| Compound | Space group | Theory | Mean Bader charge (Sr) [e] | Mean Bader charge (Pt) [e] | Mean Bader charge (Si) [e] |
|---|---|---|---|---|---|
| Sr₃Pt₂Si₂ | Immm | r²SCAN | 1.36 | -2.10 | 0.06 |